Within rev-vdW-DF2, the reaction CoCl2* + H* → CoCl* + HCl* on Al/Co-terminated CoAl(110) (remark: this method puts whole depositions too far uphill; the program warned about an electronic state) is found to have an energy of reaction with all species adsorbed separately of 1.48 eV.
Within r²SCAN+rVV10//rev-vdW-DF2, HCl* dissociation to Cl* and H* on the Si-terminated Mo5Si3(110) surface (remark: not checked against measurements) is found to have an energy of reaction with all species adsorbed separately of -2.05 eV.
Me-amd* + SiCl3* formation from SiCl3N(C(CH3)(NCH3))(CH3)* on (111)-oriented, Si-terminated NiSi2 (Me-amd: N,N'-dimethylacetamidinate) was studied in r²SCAN+rVV10//rev-vdW-DF2 (remark: not checked against measurements; a lower, chelated state may have been missed), where its energy of reaction with all species adsorbed separately equals -1.23 eV.
dissociation of adsorbed cyclo[C(CHCH2)CHCHCHCH] into cyclo[C(CHCH)CHCHCHCH]* and H* on Mo(110) was studied in r²SCAN+rVV10//rev-vdW-DF2 (remark: not checked against measurements), where its energy of reaction with all species adsorbed separately equals -0.45 eV.
Within ωB97M-V//r²SCAN+rVV10, the etch step Cl2(g) → Cl (on 1 O and 2 Sr) + Cl (on 2 Sr) (Cl2 breaking its Cl-Cl bond) on bare tetragonal SrTiO3(001), SrO-ended (1.21 nm² cell) (remark: not checked against measurements) is found to have an energy change from the separated reactants to the product of -2.13 eV.
The reaction H* + H* → H2(g) (recombinative desorption) at the two atoms of one dimer (Si-H and Si-H) on H-covered Si(001)-2×1, with one Ge atom in the nearest like top site that isn't bonded to the site (2.36 nm² cell) was studied in HSE06-D3(BJ)//r²SCAN+rVV10 (remark: not checked against measurements), where its reaction energy to the separated products equals 2.20 eV, its reaction energy to the adsorbed products, before desorption equals 2.12 eV and its product desorption energy equals 0.08 eV.
Within ωB97M-V//r²SCAN+rVV10, the reaction O-H* + RuCpEt(CO)2 → O-Ru(C5H5)(CO)2* + C2H6 (RuCpEt(CO)2 = dicarbonyl(cyclopentadienyl)(ethyl)ruthenium) on methylated amorphous SiO2 with 2.8 Si-CH3/nm² and 1.4 OH/nm² (model of SiOCH) (1.45 nm² periodic slab model) (remark: not checked against measurements; one patch of a glass that a learned potential made; the slab may have a lower form) is found to have a reaction energy with the products still adsorbed, referenced to the separated reactants of -0.99 eV, a ΔE, separated reactants → separated products of -0.64 eV and a by-product desorption energy of 0.35 eV.
Ru(PF3)4* → Ru(PF3)3* + PF3* on Ru(0001) was studied in RPBE//rev-vdW-DF2 (remark: this method puts whole depositions too far uphill), where its energy of reaction with all species adsorbed separately equals -1.86 eV.
The reaction Ru(cymene)(chd) → Ru(cymene)* + chd (Ru(cymene)(chd) = (1,3-cyclohexadiene)(p-cymene)ruthenium) on Si(100) (2×1) reconstructed surface with every dimer atom capped by one H (1.18 nm² periodic slab model) was studied in rev-vdW-DF2//r²SCAN+rVV10 (remark: not checked against measurements), where its ΔE, separated reactants → separated products equals 0.09 eV.
The ligand transfer O* + SO2Cl2 → O-SO2Cl* + Cl*, which hands Cl to a top Cu atom (originally bonded to 1 O) on bare Cu2O(111) (1.24 nm² cell) was studied in r²SCAN+rVV10 (remark: not checked against measurements), where its energy change from the separated reactants to the product equals -2.98 eV.
Within optB88-vdW//rev-vdW-DF2, dissociation of adsorbed CH3CCH into CH3CC* and H* on Si-terminated Mo3Si(110) (remark: not checked against measurements) is found to have an energy of reaction with all species adsorbed separately of 0.68 eV.
Within RPBE//rev-vdW-DF2, the reaction SiH3SiHSiH3* → SiH3SiH* + SiH3* on Si/Ti-terminated C54-TiSi2(131) (axes a < b < c) (remark: not checked against measurements; an adsorbate has partly split) is found to have an energy of reaction with all species adsorbed separately of -0.83 eV.
Within optB88-vdW//rev-vdW-DF2, dissociation of adsorbed CH3CH2CH3 into CH3CH2CH2* and H* on Si-terminated NbSi2(10-12) (remark: not checked against measurements) is found to have an energy of reaction with all species adsorbed separately of -0.30 eV.
Within r²SCAN on r²SCAN+rVV10 geometries, the reaction In-O + H2O → In-OH + H-O of one molecule with one In-O bond in amorphous InGaZnO4 (at one 2.1 Å bond picked for a low product, with the attacked In bonded to 5 O, and the leaving O to 2 In and 2 Zn at angles of 101°, 119° and 128° to the bond) (remark: the same calculation in r2SCAN+rVV10 missed its lab check on reaction energies; a learned potential made the glass; other bonds change too; the search is unsure in glasses with a metal; the molecule falls apart with no barrier; the attacked bond doesn't fully break) is found to have a ΔE_rxn (vs. free molecule + empty glass, negative = favourable) of -0.51 eV.
Within optB88-vdW//rev-vdW-DF2, Al(N(CH3)2)3Cl* → Al(N(CH3)2)3* + Cl* on the Al/Ir-terminated IrAl(110) surface (remark: this method puts whole depositions too far uphill) is found to have an energy of reaction with all species adsorbed separately of -0.10 eV.
Within RPBE//rev-vdW-DF2, dissociation of adsorbed Ta(CH3)3Cl2 into Ta(CH3)3Cl* and Cl* on Al-terminated Al3Ta(110) (remark: this method puts whole depositions too far uphill; an adsorbed state has a lower form, perhaps behind a barrier) is found to have an energy of reaction with all species adsorbed separately of -1.04 eV.
The reaction O-H* + Hf(NMe2)4 → O-Hf(NMe2)3* + HNMe2 (Hf(NMe2)4 = tetrakis(dimethylamido)hafnium) on non-crystalline RuO2 skin on Ru(0001) carrying 3.8 OH groups per nm² (native oxide of ruthenium, modelled) (1.57 nm² periodic slab model) was studied in rev-vdW-DF2//r²SCAN+rVV10 (remark: not checked against measurements; its electronic state is in doubt; one patch of a glass that a learned potential made), where its reaction energy with the products still adsorbed, referenced to the separated reactants equals -2.98 eV, its ΔE, separated reactants → separated products equals -2.30 eV and its by-product desorption energy equals 0.68 eV.
Within r²SCAN on r²SCAN+rVV10 geometries, the reaction Si-H + H2O → Si-OH + H2 of one molecule with one Si-H bond in non-crystalline SiCN hydrogenated to 39 at.% H (cell formula Si36N22C28H54) (local environment of one 1.49 Å bond selected for an energetically low transition state: target Si linked to 1 H, 2 N and 1 C, outgoing H to 1 Si) (remark: the same calculation in r2SCAN+rVV10 missed its lab check on reaction energies; the glass is a bond-switching model) is found to have an E(reacted glass) + E(gas-phase by-product) − E(pristine glass) − E(gas-phase reactant) of -1.08 eV.
Within RPBE//rev-vdW-DF2, the reaction Ir(CH2CHCHCH2)(Cp)* + O* → Ir(Cp)* + CH2CHCHCH2O* on Ir(211) (remark: this method puts whole depositions too far uphill) is found to have an energy of reaction with all species adsorbed separately of -1.46 eV.
the reaction BH3* → BH2* + H* on Rh(111) precovered with 4.0 Cl per nm² (1.01 nm² cell) was studied in rev-vdW-DF2 (remark: not checked against measurements), where its energy of reaction with all species adsorbed separately equals -0.02 eV.
The reaction O-H* + MoO2Cl2 → O-MoO2Cl* + HCl at a full inhibitor layer of methanethiol (bound by MeSH + OH* → CH3S* + H2O; 4.5 per nm²), less one molecule per cell, on amorphous Al2O3 with 7.2 OH per 100 Å² of surface (1.11 nm² periodic slab model) was studied in optB88-vdW//r²SCAN+rVV10 (remark: not checked against measurements; one patch of a glass that a learned potential made; the separated products may be too high; the slab has a lower form), where its ΔE, separated reactants → separated products equals -0.33 eV.
Within RPBE//rev-vdW-DF2, the reaction Al(iPr-amd)(C2H5)* → Al(C2H5)* + iPr-amd* on Al-terminated θ-CuAl2(001) (iPr-amd: N,N'-diisopropylacetamidinate) (remark: this method puts whole depositions too far uphill) is found to have an energy of reaction with all species adsorbed separately of -0.44 eV.
Within RPBE//r²SCAN+rVV10, the reaction C4H12NSi* + H2 → C4H13NSi + H* at a full inhibitor layer of bis(dimethylamino)dimethylsilane (bound by SiMe2(NMe2)2 → SiC4H12N* + C2H6N*; 1.1 per nm²) on pristine (100) surface of TiN (1.78 nm² periodic slab model) (remark: r2SCAN+rVV10 missed its lab check on layers' densities and losses; other bonds change too) is found to have a ΔE, separated reactants → separated products of -0.08 eV.
the reaction CHOH* → HCO* + H* on Sc/Si-terminated ScSi(010) (axes c < a < b) was studied in optB88-vdW//rev-vdW-DF2 (remark: not checked against measurements; the program warned about an electronic state), where its energy of reaction with all species adsorbed separately equals -1.44 eV.